Calculated properties

Calculations on wolframite-type scandium tantalate with r²SCAN yield an average nearest-neighbor distance at the 8-coordinate Sc site of 2.391 Å.